We ran DFT (r2SCAN) on ZrPb3O8 in C222 and found that its mean interatomic distance between zirconium and its 6 nearest neighbouring atoms is 2.105 Å. When Zr2PtSe3STe2 in Cm is calculated with r²SCAN+D3(BJ), the mean interatomic distance between zirconium and its 6 nearest neighbouring atoms is 2.766 Å.